monoclinic Ca8BiTa11O38 (space group P2); r2SCANh; volume 13.7 Å³ per atom
orthorhombic HfZr2N4 (space group Pnma), neutral v_N center; DFT (r2SCAN); change of the net moment by a vacancy 0.00 μB